## Rh6CuNiAl4 (I4/mmm)
r2SCAN meta-GGA results
remark: doubtful: the cell and its end members may not have kept one structure
energy of mixing from Rh3CuAl2 and Rh3NiAl2 in the P4/mmm structure: -0.843 meV/atom